Computed values

Crystal & Space group & Method & Result & measured \\
\hline
muriate of potash (KCl) & P6_3/mmc & r2SCAN & calculated density 1.60 g/cc; crystal binding energy relative to isolated atoms 3.25 eV/atom & KCl (Fm-3m): cohesive energy 3.45 eV per atom (from formation heats); KCl (rock salt, Fm-3m): density 1.987 g/cm³ (single crystal, 298 K, X-ray density) \\
KBiF4 & R-3m & r2SCAN & calculated density 5.25 g/cc; crystal binding energy relative to isolated atoms 3.87 eV/atom & - \\
K2MgPb & Cmcm & r2SCAN+rVV10 & calculated density 3.29 g/cc; crystal binding energy relative to isolated atoms 1.92 eV/atom & - \\
ScRh3H3 & R3m & r2SCAN & calculated density 8.44 g/cc; formation energy with respect to competing phases 11 meV/atom; crystal binding energy relative to isolated atoms 4.39 eV/atom; density of states at the Fermi level 0.47 per eV per atom & - \\
LiTaO2F2 & I-4m2 & r2SCAN+rVV10 & calculated density 6.02 g/cc; formation energy with respect to competing phases 36 meV/atom; crystal binding energy relative to isolated atoms 6.14 eV/atom & - \\
TaIBr2F6 & C2 & r2SCAN+D4 & calculated density 4.08 g/cc; formation energy with respect to competing phases 15 meV/atom & - \\
potassium selenocyanate (KSeCN) & P-1 & r2SCAN+rVV10 & calculated density 2.49 g/cc; formation energy with respect to competing phases 172 meV/atom; crystal binding energy relative to isolated atoms 4.43 eV/atom & KSeCN (P21/c): density 2.347 g/cm³ \\
LiZrCd2 & Fm-3m & r2SCAN & calculated density 6.74 g/cc; formation energy with respect to competing phases 104 meV/atom; crystal binding energy relative to isolated atoms 2.45 eV/atom; density of states at the Fermi level 0.49 per eV per atom & - \\
IrBe2 & P4/nmm & PBEsol & calculated density 11.78 g/cc; density of states at the Fermi level 0.39 per eV per atom & - \\
tetragonal BiOI & P4/nmm & r2SCAN+D4 & calculated density 7.83 g/cc; formation energy with respect to competing phases -35 meV/atom & density 7.92 g/cm³ (tetragonal, 298 K) \\
HoZnCH & P4/nmm & r2SCAN & calculated density 8.72 g/cc; formation energy with respect to competing phases 255 meV/atom & - \\
PdCdSb & F-43m & r2SCAN+rVV10 & calculated density 8.74 g/cc; formation energy with respect to competing phases -19 meV/atom; crystal binding energy relative to isolated atoms 3.22 eV/atom; density of states at the Fermi level 0.33 per eV per atom & - \\
NaBiTeS & R3m & vdW-DF3-opt2 & calculated density 5.85 g/cc; formation energy with respect to competing phases 17 meV/atom & - \\
KHgSbSe3 & P2_13 & r2SCAN+rVV10 & calculated density 4.69 g/cc; formation energy with respect to competing phases 47 meV/atom; crystal binding energy relative to isolated atoms 2.67 eV/atom & - \\
K3H & P-3m1 & r2SCAN+rVV10 & calculated density 1.08 g/cc; formation energy with respect to competing phases 58 meV/atom; crystal binding energy relative to isolated atoms 1.37 eV/atom; density of states at the Fermi level 0.39 per eV per atom & - \\
MgPt4Al4 & P4/m & PBE & calculated density 9.94 g/cc; formation energy with respect to competing phases 70 meV/atom; crystal binding energy relative to isolated atoms 5.06 eV/atom; density of states at the Fermi level 0.28 per eV per atom & - \\
Rb2SrHfO4 & I-4 & r2SCAN & calculated density 4.72 g/cc; formation energy with respect to competing phases 80 meV/atom; crystal binding energy relative to isolated atoms 5.31 eV/atom & - \\
KB3O5 & Cm & r2SCAN+rVV10 & calculated density 2.03 g/cc; formation energy with respect to competing phases 39 meV/atom; crystal binding energy relative to isolated atoms 6.37 eV/atom & - \\
AlO(OH) & R3m & r2SCAN+D4 & calculated density 3.20 g/cc; formation energy with respect to competing phases 26 meV/atom & AlO(OH) (phase not stated): density 3.01 g/cm³ \\
magnesium fluosilicate (MgSiF6) & R-3 & r2SCAN+rVV10 & calculated density 3.21 g/cc; formation energy with respect to competing phases -73 meV/atom; crystal binding energy relative to isolated atoms 5.14 eV/atom & - \\
aluminum oxide iodide (AlOI) & Pmmn & r2SCAN+D4 & calculated density 4.88 g/cc; formation energy with respect to competing phases 212 meV/atom & - \\
CoRuP2 & Pmn2_1 & r2SCAN & calculated density 7.39 g/cc; formation energy with respect to competing phases 476 meV/atom; crystal binding energy relative to isolated atoms 4.56 eV/atom; density of states at the Fermi level 0.66 per eV per atom & - \\
Ba2VN3 & P-1 & r2SCAN+rVV10 & calculated density 5.54 g/cc; formation energy with respect to competing phases 60 meV/atom; crystal binding energy relative to isolated atoms 5.27 eV/atom & - \\
stannous hydroxychloride (Sn(OH)Cl) & C2/m & r2SCAN+rVV10 & calculated density 4.16 g/cc; formation energy with respect to competing phases 23 meV/atom; crystal binding energy relative to isolated atoms 3.71 eV/atom & - \\